At the r2SCAN level, TaRh₂Ir₈ (space group C2/m) shows an interband ε2 (3 eV) of 21 and an interband ε2 (5 eV) of 7.9.
According to r2SCAN, LiRuAs (space group P4/nmm) has an interband ε2 (3 eV) of 10 and an interband ε2 (5 eV) of 6.1.
According to r2SCAN, MgAg₆Zn₅ (space group Immm) has an interband ε2 (3 eV) of 11 and an interband ε2 (5 eV) of 2.8.
At the r2SCAN level, SrCu3Sb2 (space group C2/m) shows an interband ε2 (0.5 eV) of 22, an interband ε2 (0.75 eV) of 21, an interband ε2 (1 eV) of 16, an interband ε2 (1.25 eV) of 14, an interband ε2 (1.5 eV) of 13 and an interband ε2 (2 eV) of 15.